Calculated properties

Hg3ZnTe4 [#121], (1 0 0)-oriented surface, 16.0 Å thick / HSE (remark: doubtful: it includes the strain energy of another functional's geometry) / surface energy: 0.4 J/m²